| Compound | Case | Theory | Remark | IP_vert [eV] | Vertical electron affinity (VEA) [eV] | AEA (anion rearranges) [eV] | Vertical detachment energy of the rearranged anion [eV] |
|---|---|---|---|---|---|---|---|
| gaseous PtCp2 | name: bis(cyclopentadienyl)platinum | B2GP-PLYP-D3(BJ)//ωB97X-D3(BJ) | not checked against measurements | 6.71 | 0.13 | 1.03 | 1.64 |